Simulation summary

| Compound | Symmetry | System | Functional | Remark | E_surf [J/m²] | measured |
|---|---|---|---|---|---|---|
| (110) cubic SbNa3 surface | Fm-3m | 8.0 Å slab | DFT-PBE | - | 0.40 | - |
| (11-20) CdMgTe2 surface | R3m | 4.6 Å slab | DFT-PBE | - | 0.22 | - |
| (11-20) Zn2Li2PAs surface | R3m | 8.3 Å slab | DFT (LDA) | doubtful: it includes the strain energy of another functional's geometry | 0.77 | - |
| (001) AlLiO2 surface | P4_12_12 | 7.8 Å slab | MACE-MPA-0 (machine-learned potential) | - | 1.56 | - |
| (10-10) RuMoP surface | P-62m | 5.2 Å slab | DFT-PBE | - | 2.50 | - |
| (100) SnSb surface | Pmna | 9.0 Å slab | DFT-PBEsol | - | 0.39 | - |
| AlBNSb | R3m | (11-20) surface, 6.8 Å film | DFT (LDA) | doubtful: it includes the strain energy of another functional's geometry | 0.68 | - |
| (10-10) ZnMgSe2 surface | R-3m | 5.5 Å slab | revPBE+D3(BJ) | doubtful: it includes the strain energy of another functional's geometry | 0.82 | - |
| thortveitite (Sc2Si2O7) | C2/m | (110) surface plane, 15.2 Å slab | DFT-PBEsol | - | 0.96 | - |
| (110) WBaO4 surface | I4_1/amd | 8.5 Å slab | DFT-r2SCAN | - | 0.45 | - |
| (110) AlScN2 surface | P4/mmm | 4.3 Å slab | PET-MAD-S 1.6 (machine-learned potential) | - | 1.27 | - |
| (110) chalcopyrite InCuSe2 surface | - | 6.1 Å slab | DFT-PBE | doubtful: it includes the strain energy of another functional's geometry | 0.34 | - |
| orthorhombic Cu2GeSe3 | Imm2 | (010) surface, 11.9 Å film | PET-OMat-S (machine-learned potential) | - | 0.25 | - |
| (010) Ni2GeSi surface | Pmc2_1 | 5.7 Å slab | DFT (LDA) | doubtful: it includes the strain energy of another functional's geometry | 2.40 | - |
| InGaAs2 | P3m1 | (11-20) surface, 8.3 Å film | PET-OMat-S+D3(BJ) (machine-learned potential) | - | 0.61 | - |
| (0001) alpha-quartz SiO2 surface | - | 9.2 Å slab | DFT-PBE | - | 2.17 | SiO2 (quartz, P3121): mean surface energy 0.78 J/m² (powder) |